DFT results

[r²SCAN] Co1 Cu1 (space group P-6m2): magnetic moment = 0.88 μB per atom